{"compound": "Na4LiIO6", "space_group": "C2/m, No. 12", "method": "r2SCAN meta-GGA", "high-frequency relative permittivity": 2.76, "minimum optical vibrational frequency [cm^-1]": 153, "wavenumber of the highest vibrational mode at the Brillouin zone center with TO–LO splitting [cm^-1]": 734, "reciprocal effective permittivity for polarons (1/ε∞ − 1/ε0)": 0.223}
{"compound": "NaGeNbO5", "space_group": "P2_1/c, No. 14", "method": "r2SCAN, of the electrons alone, at long wavelengths", "optical birefringence": 0.111, "refraction index": 1.954}
{"compound": "matlockite (PbClF)", "space_group": "P4/nmm", "method": "rev-vdW-DF2", "formation energy from the elements [eV per atom]": -1.94, "lab value": "formation enthalpy = -534.7 kJ/mol, or -1.847 eV/atom (298 K)"}
{"compound": "sodium niobium sulfide NaNbS2", "space_group": "P6_3/mmc, No. 194", "method": "HSE06 hybrid DFT", "theoretical E_gap [eV]": 1.12}
{"compound": "strontium thorium manganese arsenide Sr2ThMn2As4", "space_group": "C2/m, No. 12", "method": "r2SCAN meta-GGA", "site magnetic moment (max.) [Bohr magnetons]": 3.98, "saturation magnetisation μ_0M_s [T]": 0.00, "ferromagnetic stabilization energy relative to the lowest competing magnetic order [meV per magnetic atom]": -253}
{"compound": "NiAs-type RhBi", "space_group": "P63/mmc", "method": "r2SCAN meta-GGA", "theoretical density [g/cm^3]": 12.32, "energy above the convex hull of competing phases [meV per atom]": -27, "E_coh [eV per atom]": 4.05, "density of states at the Fermi energy [per eV per atom]": 0.59, "lab value": "density = 12.65 g/cm³ (pycnometric)"}
{"compound": "thallium hafnium fluoride Tl2HfF6", "space_group": "F-43m, No. 216", "method": "HSE06 hybrid DFT", "theoretical E_gap [eV]": 5.12}
{"compound": "lead hydroxide", "space_group": "C2/c, No. 15", "method": "r2SCAN+rVV10", "atomic volume [A^3/atom]": 12.0}
{"compound": "intermetallic Th2Re3Al", "space_group": "P6_3/mmc, No. 194", "method": "r2SCAN meta-GGA", "theoretical E_gap [eV]": 0.00}
{"compound": "CaGa2Ge2O8", "space_group": "P-1, No. 2", "method": "r2SCAN meta-GGA", "theoretical min. direct gap [eV]": 3.32}
{"compound": "GeAsTe3", "space_group": "R-3, No. 148", "method": "r2SCAN+rVV10", "formation energy from the elements [eV per atom]": -0.02}
{"compound": "RaB2S4", "space_group": "P4/n, No. 85", "system": "temperature: 300", "method": "r2SCAN+rVV10", "four-phonon scattering fraction for heat-carrying modes at 300 K from the Boltzmann transport equation with r2SCAN [%]": 7, "phonon mean free path at 50% cumulative lattice thermal conductivity at 300 K (BTE, r2SCAN) [nm]": 14.1}
{"compound": "silver telluride AgTe2", "space_group": "C2/m, No. 12", "method": "r2SCAN meta-GGA", "atomic volume [A^3/atom]": 28.0}
{"compound": "Zn3SeS2", "space_group": "Cmc2_1, No. 36", "method": "r2SCAN meta-GGA", "electron effective mass [m_0]": 0.18}
{"compound": "Ac2SnTe4Se3", "space_group": "Amm2, No. 38", "method": "r2SCAN+rVV10, from the optical spectrum", "ħω_p (Drude) [eV]": 5.23}
{"compound": "rubidium bismuth fluoride RbBiF4", "space_group": "R-3m, No. 166", "system": "temperature: 300", "method": "self-consistent phonons (a learned potential corrected by r2SCAN, on DFT's structure as the potential relaxed it when warm)", "lowest static phonon frequency in the supercell at 300 K (SCPH, r2SCAN-corrected potential) [cm^-1]": 17, "static frequency of the softest cell-doubling mode at 300 K (SCPH, r2SCAN-corrected potential) [cm^-1]": 22, "static frequency of the lowest Γ-point optical phonon at 300 K from SCPH with an r2SCAN-corrected potential [cm^-1]": 25, "static frequency of the lowest zone-center optical phonon, if polar, at 300 K (SCPH, r2SCAN-corrected potential) [cm^-1]": 25, "anharmonicity measure σ^A at 300 K (SCPH, structure relaxed with an r2SCAN-corrected MLIP)": 0.4, "SCPH volume V at T = 300 K with an interatomic potential corrected to the r2SCAN level [A^3/atom]": 18.77}